{"compound": "ZnCoFe4O8", "space_group": "#160", "method": "r²SCAN+U shifted to the HSE06 gap", "refractive index at long wavelengths": 2.22, "electronic permittivity": 4.91, "refractive index at 589 nm": 2.34, "birefringence at long wavelengths": 0.047, "birefringence at 589 nm": 0.060, "onset of direct absorption at 1 per μm [eV]": 2.93}
{"compound": "Li3Mn3CrO8", "space_group": "#12", "method": "r²SCAN+U shifted to the HSE06 gap", "refractive index at long wavelengths": 2.21, "electronic permittivity": 4.89, "refractive index at 589 nm": 2.40, "birefringence at long wavelengths": 0.322, "birefringence at 589 nm": 0.424, "onset of direct absorption at 1 per μm [eV]": 2.50}
{"compound": "C14H16N2", "space_group": "#14", "method": "r²SCAN+rVV10 shifted to the HSE06 gap", "refractive index at long wavelengths": 1.81, "electronic permittivity": 3.29, "refractive index at 589 nm": 1.87, "birefringence at long wavelengths": 0.340, "birefringence at 589 nm": 0.394, "Abbe number": 18}
{"compound": "Sr2YPuO6", "space_group": "#14", "method": "r²SCAN shifted to the HSE06 gap", "refractive index at long wavelengths": 1.97, "electronic permittivity": 3.86, "refractive index at 589 nm": 2.01, "birefringence at long wavelengths": 0.015, "birefringence at 589 nm": 0.017, "Abbe number": 32}
{"compound": "NaYbCl4", "space_group": "#13", "method": "r²SCAN+rVV10 shifted to the HSE06 gap", "refractive index at long wavelengths": 1.69, "electronic permittivity": 2.85, "refractive index at 589 nm": 1.73, "birefringence at long wavelengths": 0.045, "birefringence at 589 nm": 0.060, "Abbe number": 17}
{"compound": "Cs3MoF7", "space_group": "#127", "method": "r²SCAN+U shifted to the HSE06 gap", "refractive index at long wavelengths": 1.57, "electronic permittivity": 2.46, "refractive index at 589 nm": 1.58, "birefringence at long wavelengths": 0.016, "birefringence at 589 nm": 0.018, "onset of direct absorption at 1 per μm [eV]": 5.49}
{"compound": "BaMgBiH", "space_group": "P3m1", "method": "r²SCAN+rVV10 shifted to the HSE06 gap", "refractive index at long wavelengths": 2.96, "electronic permittivity": 8.78, "refractive index at 589 nm": 3.63, "birefringence at long wavelengths": 0.221, "birefringence at 589 nm": 0.451, "onset of direct absorption at 1 per μm [eV]": 2.28}
{"compound": "AgGaPoSe", "space_group": "#24", "method": "r²SCAN+rVV10 shifted to the HSE06 gap", "refractive index at long wavelengths": 3.21, "electronic permittivity": 10.3, "refractive index at 589 nm": 3.92, "birefringence at long wavelengths": 0.033, "birefringence at 589 nm": 0.159, "onset of direct absorption at 1 per μm [eV]": 0.76}
{"compound": "Bi6ZrO8(PO4)2", "space_group": "C2", "method": "r²SCAN shifted to the HSE06 gap with spin–orbit coupling", "refractive index at long wavelengths": 2.17, "electronic permittivity": 4.73, "refractive index at 589 nm": 2.25, "birefringence at long wavelengths": 0.100, "birefringence at 589 nm": 0.114, "Abbe number": 22}
{"compound": "K2Te2", "space_group": "#189", "method": "r²SCAN+rVV10 shifted to the HSE06 gap", "refractive index at long wavelengths": 2.16, "electronic permittivity": 4.65, "refractive index at 589 nm": 2.40, "birefringence at long wavelengths": 0.784, "birefringence at 589 nm": 1.203, "onset of direct absorption at 1 per μm [eV]": 2.98}
{"compound": "C15H9N3O2", "space_group": "P-1", "method": "r²SCAN+rVV10 shifted to the HSE06 gap", "refractive index at long wavelengths": 1.96, "electronic permittivity": 3.86, "refractive index at 589 nm": 2.09, "birefringence at long wavelengths": 0.688, "birefringence at 589 nm": 0.876, "Abbe number": 8.7}
{"compound": "ZrF4", "space_group": "Ccce", "method": "r²SCAN+rVV10 shifted to the HSE06 gap", "refractive index at long wavelengths": 1.61, "electronic permittivity": 2.59, "refractive index at 589 nm": 1.62, "birefringence at long wavelengths": 0.091, "birefringence at 589 nm": 0.094, "Abbe number": 76, "measured": "ZrF4 (phase not stated): refractive index = 1.59 (monoclinic)"}